LC-ωPBE predicts that LiBaB$_9$O$_{15}$ (space group R-3c, no. 167) (geometry optimized with r2SCAN) has a theoretical band gap of 13.1 eV.